First-principles data

With GGA-PBE, we obtain for the (100) surface of SnBi in I-4m2 (9.3 Å film) an average DOS within approximately ±0.2 eV of the Fermi level of 0.512 states/eV per atom.
With PBEsol+D3, we obtain for the (001) surface of AuGa in Pnma (12.6 Å film) (remark: doubtful) an average DOS within approximately ±0.2 eV of the Fermi level of 0.323 states/eV per atom.
Calculations on a sheet of NiNb2S5 in Cmcm (1 layer) with GGA-PBE yield an average DOS within approximately ±0.2 eV of the Fermi level of 0.219 states/eV per atom.
With GGA-PBEsol, we obtain for Nb an average DOS within approximately ±0.2 eV of the Fermi level of 1.548 states/eV per atom and a mean Fermi speed of 5.512 10⁵ m/s.
With PW91, we obtain for PtCoO2 in No. 166 an average DOS within approximately ±0.2 eV of the Fermi level of 0.172 states/eV per atom and a mean Fermi speed of 6.149 10⁵ m/s.
Calculations on a (001) film of ScS (about 8 Å thick) with DFT-LDA yield an average DOS within approximately ±0.2 eV of the Fermi level of 0.473 states/eV per atom.
With optB88-vdW, we obtain for the (010) surface plane of Zr3CN2 in No. 71 (9.3 Å thick) an average DOS within approximately ±0.2 eV of the Fermi level of 0.241 states/eV per atom.
With GGA-PBEsol, we obtain for the (100) surface plane of Ni4GeSi in No. 31 (7.5 Å thick) an average DOS within approximately ±0.2 eV of the Fermi level of 0.666 states/eV per atom.